First-principles data

crystal & space group & case & method & result \\
\hline
anti-CdI2-type Ti2O & P-3m1 & - & r²SCAN & average volume per atom 12.2 Å3/atom \\
tetragonal Pb$_{2}$B$_{2}$SiO$_{7}$ & P$\bar{4}$2$_{1}$m, tetragonal & fixed Ca$_{2}$B$_{2}$SiO$_{7}$ cell & r²SCAN & mean distance to the closest neighbouring atom 1.602 angstrom; avg. NN distance at the Pb site (8 neighbors) 2.491 angstrom \\
rhombohedral V$_{2}$WRe$_{2}$ & R$\bar{3}$m, rhombohedral & - & LDA & DOS within ~0.2 eV of E$_{F}$ 0.569 states/eV per atom \\
tetragonal NbRhPtPd & P4mm, tetragonal & fixed CrRhPtPd cell & HSE06 & DOS within ~0.4 eV of E$_{F}$ 0.542 states/eV per atom \\